At the MACE-MPA-0 (machine-learned potential) level, SnZn2Rh4Fe (P4/mmm) shows a V/N of 14.5 Å3/atom. According to HSE06, chalcopyrite magnesium silicon phosphide has an energy at which optical absorption first reaches 10 per micrometre of 3.553 eV, a reflectance at 589 nm of 23.89 %, a refractive index at 589 nm of 2.912, an extinction coefficient κ (λ = 589 nm) of 0.000, a refractive index at 193 nm of 2.301 and an extinction coefficient κ (λ = 193 nm) of 2.645. According to LDA, Zr2CoPtCu2In2 (P-4m2) has a density of states N(E) averaged over approximately E_F ± 0.2 eV of 0.727 states/eV per atom and a largest local spin magnetic moment μ_spin of 0.002 Bohr magnetons. At the r²SCAN+D3(BJ) level, PS2 (P-3m1) shows a V/N of 17.8 Å3/atom. At the AM05 level, ScSbS (P4/nmm) (+4.5% uniaxial strain along [001], other dimensions held) shows a density of states N(E) averaged over approximately E_F ± 0.2 eV of 0.139 states/eV per atom. According to HSE06, V2Ti3N4 (C2/m) has a density of states N(E) averaged over approximately E_F ± 0.2 eV of 0.172 states/eV per atom. According to HSE06, ordered Ta0.5Nb0.5W (Fm-3m) has an E_f of -0.07 eV atom⁻¹. According to HSE06, CdRb2CsF5 (Immm) has a lattice parameter a of 4.439 Å, a lattice constant b of 6.618 Å, a cell parameter along the c axis of 13.19 Å, a mass per unit volume of 4.383 g/cc, a nearest-neighbor distance averaged over all atoms of 2.474 Å and a shortest Rb–neighbor distance in the first coordination shell of 2.760 Å. At the r²SCAN level, Mn2CaC2 (Fddd) (spins ferromagnetic) shows a density of states N(E) averaged over approximately E_F ± 0.2 eV of 0.513 states/eV per atom, a spin polarization near the Fermi level of -19.23 % and a largest local spin magnetic moment μ_spin of 1.458 Bohr magnetons. At the MACE-MPA-0+D3(BJ) (machine-learned potential) level, GaAs5Se6Te3 (P3m1) shows an E_f of -0.13 eV atom⁻¹. At the r²SCAN level, Na3PO4 (trisodium phosphate) (Pnma) shows a mass per unit volume of 2.483 g/cc, a nearest-neighbor distance averaged over all atoms of 1.801 Å, a lattice parameter a of 11.81 Å, a lattice constant b of 6.822 Å, a cell parameter along the c axis of 5.443 Å and a ⟨d⟩ from the Na site to its 4 NNs of 2.285 Å. At the PBEsol level, Al3Ag4 (I4mm) (+1.2% biaxial strain in the (001) plane) shows a V/N of 16.4 Å3/atom.